{"formula": "La6Zn4AlSn", "sg": "I4/mmm", "xc": "r²SCAN", "mass density [g/cc]": 6.257, "mean nearest-neighbour distance [Å]": 3.261, "a-axis length [Å]": 5.279, "c [Å]": 23.63, "average Sn-site bond length (8 nearest neighbors) [Å]": 3.374}
{"formula": "MnAl₂S₂Se₂", "sg": "P1", "xc": "HSE06", "mass density [g/cc]": 3.301, "mean nearest-neighbour distance [Å]": 2.327, "a-axis length [Å]": 5.619, "lattice constant b [Å]": 5.651, "c [Å]": 6.522, "mean nearest-neighbour (NN) distance of aluminum for a coordination number of 4 [Å]": 2.329}
{"formula": "Y3Ru2Zn", "sg": "P4/mmm", "xc": "GGA-PBEsol", "mass density [g/cc]": 7.404, "mean nearest-neighbour distance [Å]": 2.919, "a-axis length [Å]": 3.390, "c [Å]": 10.43, "average Zn-site bond length (14 nearest neighbors) [Å]": 3.218}
{"formula": "PbWF₆", "sg": "R3̄", "xc": "GGA-PBEsol", "mass density [g/cc]": 5.883, "mean nearest-neighbour distance [Å]": 2.021, "average W-site bond length (6 nearest neighbors) [Å]": 1.956}
{"formula": "Cd5SSe3Te", "sg": "R3m", "xc": "r²SCAN", "mass density [g/cc]": 5.430, "mean nearest-neighbour distance [Å]": 2.641, "a-axis length [Å]": 4.359, "c [Å]": 53.46, "average Cd-site bond length (4 nearest neighbors) [Å]": 2.673}
{"formula": "B1 AlN", "case": "under biaxial strain of -2.4% in the (001) plane", "xc": "r²SCAN", "mass density [g/cc]": 4.256, "mean nearest-neighbour distance [Å]": 1.970, "shortest N nearest-neighbour distance [Å]": 1.970, "longest center-to-vertex distance in the N coordination polyhedron [Å]": 2.059, "strain perpendicular to the (001) plane [%]": 2.006, "experiment": "unstrained AlN (phase not stated): density 3.26 g/cm³ (298 K, hexagonal)"}
{"formula": "SiGe", "sg": "I212121", "xc": "r²SCAN", "mass density [g/cc]": 3.918, "mean nearest-neighbour distance [Å]": 2.382, "a-axis length [Å]": 5.548, "lattice constant b [Å]": 5.548, "c [Å]": 11.10, "average Ge-site bond length (2 nearest neighbors) [Å]": 2.402}
{"formula": "WNbGe₂", "sg": "P6̄m2", "xc": "r²SCAN", "mass density [g/cc]": 10.65, "mean nearest-neighbour distance [Å]": 2.611, "a-axis length [Å]": 3.166, "c [Å]": 7.584, "average Nb-site bond length (12 nearest neighbors) [Å]": 2.922}
{"formula": "BaRu₂Sb₂", "sg": "I4/mmm", "xc": "GGA-PBEsol", "mass density [g/cc]": 8.264, "mean nearest-neighbour distance [Å]": 2.771, "a-axis length [Å]": 4.453, "c [Å]": 11.82, "average Ru-site bond length (4 nearest neighbors) [Å]": 2.573}
{"formula": "δ-Ni₂Al₃", "sg": "P3̄m1", "xc": "r²SCAN", "mass density [g/cc]": 4.874, "mean nearest-neighbour distance [Å]": 2.422, "a-axis length [Å]": 3.999, "c [Å]": 4.879, "average Ni-site bond length (11 nearest neighbors) [Å]": 2.529, "experiment": "density 4.9 g/cm³, a = 4.036, c = 4.897 Å (D5_13)"}
{"formula": "Zn3SeTe2", "sg": "P-4m2", "xc": "r²SCAN", "mass density [g/cc]": 5.527, "mean nearest-neighbour distance [Å]": 2.564, "a-axis length [Å]": 4.227, "c [Å]": 17.83, "average Zn-site bond length (4 nearest neighbors) [Å]": 2.585}
{"formula": "AgZr₂Al", "sg": "P4/mmm", "xc": "r²SCAN", "mass density [g/cc]": 6.805, "mean nearest-neighbour distance [Å]": 2.976, "a-axis length [Å]": 3.066, "c [Å]": 8.238, "average Ag-site bond length (12 nearest neighbors) [Å]": 3.035}
{"formula": "K₂RbLaI₆", "sg": "R3", "xc": "GGA-PBEsol", "mass density [g/cc]": 3.567, "mean nearest-neighbour distance [Å]": 3.255, "a-axis length [Å]": 8.709, "c [Å]": 22.62, "average La-site bond length (6 nearest neighbors) [Å]": 3.149}
{"formula": "InBiO₂", "sg": "C2/m", "xc": "GGA-PBEsol", "mass density [g/cc]": 8.852, "mean nearest-neighbour distance [Å]": 2.249, "a-axis length [Å]": 5.810, "lattice constant b [Å]": 3.332, "c [Å]": 7.164, "lattice parameter β (conventional cell) [degrees]": 105.7}
{"formula": "V₆Ga₂C", "sg": "Immm", "xc": "GGA-PBEsol", "mass density [g/cc]": 6.751, "mean nearest-neighbour distance [Å]": 2.139, "c [Å]": 6.868, "average Ga-site bond length (12 nearest neighbors) [Å]": 2.726}
{"formula": "Nb₂Fe₃Sn₂", "sg": "R3m", "xc": "r²SCAN", "mass density [g/cc]": 9.032, "mean nearest-neighbour distance [Å]": 2.578, "a-axis length [Å]": 4.264, "c [Å]": 20.70, "d_avg (Fe site to first-shell neighbours) [Å]": 2.736}
{"formula": "LaYRhPd", "sg": "Amm2", "xc": "r²SCAN", "mass density [g/cc]": 7.882, "mean nearest-neighbour distance [Å]": 2.834, "a-axis length [Å]": 4.532, "lattice constant b [Å]": 3.838, "c [Å]": 10.59, "average Pd-site bond length (9 nearest neighbors) [Å]": 3.007}
{"formula": "Zr2MoCN", "sg": "C2", "xc": "r²SCAN", "mass density [g/cc]": 7.429, "mean nearest-neighbour distance [Å]": 2.175, "a-axis length [Å]": 9.575, "lattice constant b [Å]": 5.561, "c [Å]": 6.131, "lattice parameter β (conventional cell) [degrees]": 123.5}
{"formula": "NaIrS₂", "sg": "P3m1", "xc": "HSE06", "mass density [g/cc]": 5.976, "mean nearest-neighbour distance [Å]": 2.469, "a-axis length [Å]": 3.646, "c [Å]": 6.743, "d_avg (Na site to first-shell neighbours) [Å]": 2.690}
{"formula": "LaHf₃", "sg": "P6̄m2", "xc": "r²SCAN", "mass density [g/cc]": 11.23, "mean nearest-neighbour distance [Å]": 3.134, "a-axis length [Å]": 3.258, "c [Å]": 10.85, "average Hf-site bond length (12 nearest neighbors) [Å]": 3.245}
{"formula": "Na₂MgC₂O₆", "sg": "R3̄m", "xc": "HSE06", "mass density [g/cc]": 2.682, "mean nearest-neighbour distance [Å]": 1.594, "a-axis length [Å]": 4.992, "c [Å]": 16.38, "average Na-site bond length (16 nearest neighbors) [Å]": 2.843, "experiment": "Na2MgC2O6 (eitelite, R-3): density 2.737 g/cm³"}
{"formula": "SrCa₅O₆", "sg": "C2/m", "xc": "r²SCAN", "mass density [g/cc]": 3.703, "mean nearest-neighbour distance [Å]": 2.378, "a-axis length [Å]": 5.954, "lattice constant b [Å]": 10.31, "c [Å]": 5.949, "lattice parameter β (conventional cell) [degrees]": 109.5}
{"formula": "Mg₂Ge₂P₃Sb", "sg": "C2", "xc": "r²SCAN", "mass density [g/cc]": 3.524, "mean nearest-neighbour distance [Å]": 2.421, "a-axis length [Å]": 12.35, "lattice constant b [Å]": 5.876, "c [Å]": 5.985, "lattice parameter β (conventional cell) [degrees]": 117.5}
{"formula": "CsLiCdSe₂", "sg": "I4̄m2", "xc": "r²SCAN", "mass density [g/cc]": 4.725, "mean nearest-neighbour distance [Å]": 2.901, "a-axis length [Å]": 4.407, "c [Å]": 14.85, "average Se-site bond length (4 nearest neighbors) [Å]": 2.672}
{"formula": "NaAcPb₂Se₄", "sg": "I4/mmm", "xc": "r²SCAN", "mass density [g/cc]": 6.820, "mean nearest-neighbour distance [Å]": 3.099, "a-axis length [Å]": 6.199, "c [Å]": 12.42, "mean nearest-neighbour (NN) distance of selenium for a coordination number of 6 [Å]": 3.101}
{"formula": "Sc2O", "sg": "P4/nmm", "xc": "GGA-PBEsol", "mass density [g/cc]": 3.953, "mean nearest-neighbour distance [Å]": 2.213, "a-axis length [Å]": 3.157, "c [Å]": 8.929, "average O-site bond length (6 nearest neighbors) [Å]": 2.236}
{"formula": "Sm₂Rh₆BC", "sg": "Fm3̄m", "xc": "GGA-PBEsol", "mass density [g/cc]": 10.81, "mean nearest-neighbour distance [Å]": 2.239, "a-axis length [Å]": 8.330, "mean nearest-neighbour (NN) distance of carbon for a coordination number of 6 [Å]": 2.055, "mean nearest-neighbour (NN) distance of boron for a coordination number of 6 [Å]": 2.110}
{"formula": "MgSnZn₂O₄", "sg": "Pmm2", "xc": "r²SCAN", "mass density [g/cc]": 5.261, "mean nearest-neighbour distance [Å]": 2.016, "a-axis length [Å]": 3.286, "lattice constant b [Å]": 6.923, "c [Å]": 4.686, "average Sn-site bond length (4 nearest neighbors) [Å]": 2.291}
{"formula": "NaRbSeO₄", "sg": "I4̄", "xc": "HSE06", "mass density [g/cc]": 2.689, "mean nearest-neighbour distance [Å]": 1.915, "a-axis length [Å]": 6.056, "c [Å]": 8.466, "average Rb-site bond length (4 nearest neighbors) [Å]": 2.898}
{"formula": "LaTiP2", "sg": "R-3m", "xc": "r²SCAN", "mass density [g/cc]": 4.993, "mean nearest-neighbour distance [Å]": 2.669, "a-axis length [Å]": 3.855, "c [Å]": 19.28, "average Ti-site bond length (6 nearest neighbors) [Å]": 2.582}
{"formula": "Co₂PtNiAlSi", "sg": "I2₁2₁2₁", "xc": "GGA-PBEsol", "mass density [g/cc]": 8.915, "mean nearest-neighbour distance [Å]": 2.306, "a-axis length [Å]": 5.385, "lattice constant b [Å]": 5.478, "c [Å]": 10.78, "mean nearest-neighbour (NN) distance of silicon for a coordination number of 8 [Å]": 2.309}
{"formula": "MgN₆", "sg": "Fddd", "xc": "r²SCAN", "mass density [g/cc]": 1.496, "mean nearest-neighbour distance [Å]": 1.287, "a-axis length [Å]": 6.655, "lattice constant b [Å]": 9.234, "mean nearest-neighbour (NN) distance of magnesium for a coordination number of 8 [Å]": 2.532}